DFT results

| Compound | Space group | Case | Theory | Remark | Result | measured |
|---|---|---|---|---|---|---|
| Lu2O2Se | P-3m1 | - | PBEsol | - | minimum optical phonon frequency ω_min at the Γ point (imaginary modes negative) 104.5 cm-1; average high-frequency dielectric constant 5.635 | - |
| monoclinic yttrium niobate | - | at p = 5 GPa | r2SCAN | - | crystallographic density D_x 5.701 g/cm3; ⟨d_NN⟩ 1.946 Å; shortest distance between niobium and a neighbouring atom 1.850 Å | YNbO4 (β-fergusonite, C2/c) at ambient pressure: density = 5.57 g/cm³ (calculated from cell) |
| α-GaAsO4 | P3121 | +1.5% biaxial strain in the (11-20) plane | MACE-MPA-0 (machine-learned potential) | - | E_strain 1.494 meV per atom; direction-averaged in-plane stress σ_ip (positive for tension) 1.042 GPa | - |
| Hg4SeTe3 | P-43m | -3.6% uniaxial strain along [111], other dimensions held | PBE0 | doubtful: the step to a band edge, which was taken from another method's bands, may not hold here | theoretical band gap E_g 0.81 eV | - |
| La2BiAlO6 | P4/mmm | - | PBE | - | E_form -2.34 eV/atom | - |
| Ti₃TaCo₈ | R3m | - | PBEsol | - | volume 11.8 Å³ per atom | - |
| Ir6AgNi | P-6m2 | - | PBEsol | - | E_form 0.34 eV/atom | - |
| Pb₃Be₃S₂Se₄ | P4mm | - | PET-OMat-S (machine-learned potential) | - | volume 23.8 Å³ per atom | - |
| Pb₃Ti₂SiO₉ | P4/mmm | - | PET-OMat-S (machine-learned potential) | - | volume 11.9 Å³ per atom | - |
| MgZn₃O₄ | P3m1 | uniaxially strained by +1.5% along [0001] | PBEsol | without LO-TO splitting | highest-frequency Γ mode without LO–TO splitting 586 cm-1 | - |
| In₄SSe₅ | - | nanosheet | PBEsol | - | E_form -0.48 eV/atom | - |
| Ti₃SiO₈ | Cmmm | strained +2.4% in shear between [010] and [100] | SevenNet-l3i5+D3(BJ) (machine-learned potential) | - | E_strain 0.874 meV per atom; shear stress τ 1.195 GPa | - |
| TaFe | Cmmm | - | PBEsol | - | volume 14.2 Å³ per atom | - |
| InGaSe2 | - | sheet | r²SCAN+rVV10 | doubtful | directionally averaged hole effective mass (harmonic mean) 2.683 m₀ | - |
| Ge₂SeTe | Cm | biaxial ε_∥ = -2%, (010) plane | PBEsol | - | volume 23.2 Å³ per atom | - |
| AgNO2 | Imm2 | - | PET-MAD-S 1.6+D3(BJ) (machine-learned potential) | without LO-TO splitting | highest-frequency Γ mode without LO–TO splitting 1292 cm-1 | - |
| Fe₄CoO₅ | I4/mmm | - | PBEsol | - | DOS near E_F (about ±0.2 eV) 0.656 states/eV per atom; spin polarisation in the vicinity of the Fermi level -97.20 %; largest local magnetic moment (spin contribution) 3.471 Bohr magnetons | - |
| ZrTaSiGe | Pmm2 | biaxial ε_∥ = +1%, (010) plane | PBEsol | - | a 3.762 Å; lattice parameter b 7.567 Å; lattice constant c 4.820 Å; crystallographic density D_x 9.025 g/cm3; ⟨d_NN⟩ 2.653 Å; shortest Zr nearest-neighbour distance 2.708 Å | - |
| Sn₃PtS₈ | R-3m | biaxial ε_∥ = +0.8%, (0001) plane | PET-OMAD-S (machine-learned potential) | - | volume 22.7 Å³ per atom | - |
| Y₂ScAlO₆ | R-3 | - | WC | - | electron band mass 0.85 m₀ | - |
| BaGa2 | P4/nmm | - | r2SCAN | - | elastic modulus C33 32.36 GPa; elastic modulus C44 18.57 GPa | - |
| Zr₂Nb₂Si₃Ge | Pm | - | PBE | - | volume 16.9 Å³ per atom | - |
| Sn₂HfZrO₆ | P4/mmm | - | SevenNet-l3i5 (machine-learned potential) | - | minimum optical phonon frequency ω_min at the Γ point (imaginary modes negative) -170.9 cm-1 | - |
| ZrVN2 | R-3m | - | MACE-MPA-0 (machine-learned potential) | - | VRH shear modulus G 98.84 GPa; Young's modulus (Voigt–Reuss–Hill average) 258.4 GPa; elastic modulus C11 343.8 GPa; elastic modulus C12 153.7 GPa; elastic modulus C13 161.5 GPa; elastic modulus C33 367.8 GPa | - |
| TmNiGe₃ | Cmmm | - | PBE | - | E_form -0.54 eV/atom | - |
| PbPt2S2Te | P-4m2 | - | PBE | - | theoretical band gap E_g 0.00 eV | - |
| monoclinic indium germanate | - | at p = 12 GPa | PBE | - | longest center-to-vertex distance in the Ge coordination polyhedron 1.768 Å; ΔV/V -8.203 % | - |
| HfF2I2 | Cmmm | at 1 GPa | HSE06@PBE | - | theoretical band gap E_g 2.67 eV | - |
| SnMgO₂ | P4mm | at p = 8 GPa | PBE+D3(BJ) | - | a 3.807 Å; lattice constant c 3.866 Å; crystallographic density D_x 5.185 g/cm3; ⟨d_NN⟩ 2.036 Å; shortest Sn nearest-neighbour distance 2.187 Å; longest center-to-vertex distance in the Sn coordination polyhedron 2.187 Å | - |
| 4H-zinc sulphide | - | - | PBE+D3(BJ) | doubtful: it includes the strain energy of another functional's geometry | E_form -0.87 eV/atom | ZnS (phase not stated): formation enthalpy = -1.0674 eV/atom (298.15 K) |
| MnAu | Pm-3m | +0.5% uniaxial strain along [001] | r2SCAN | - | DOS near E_F (about ±0.4 eV) 0.375 states/eV per atom; largest local magnetic moment (spin contribution) 4.159 Bohr magnetons | unstrained MnAu (distorted CsCl type, P4/mmm): ordered moment = 3.5 μB (for Mn) |
| NbVN2 | P4/mmm | - | PBE | - | DOS near E_F (about ±0.2 eV) 0.795 states/eV per atom; average electron speed at the Fermi level 4.506 10⁵ m/s | - |